DFT results

| Formula | Case | Functional | net magnetic moment μ [μB/atom] |
|---|---|---|---|
| α-CoSO4 | ε_biax = +2.4% in the (100) plane | RPBE | 0.5 |